Computed values

compound; method; remark; result
gas-phase insertion TaH3Cp2 + SiH2 → TaH2(SiH3)Cp2; ωB97X-D3(BJ); -; "net atomic charge of Ta in the product from Hirshfeld population analysis 0.25 e; net atomic charge of Si in the product from Hirshfeld population analysis 0.08 e"
gas-phase oxidative addition TaHCp2 + HCl → TaH2Cp2Cl; ωB97X-D3(BJ); the path may end in a higher isomer of the product; net atomic charge of Ta in the product from Hirshfeld population analysis 0.35 e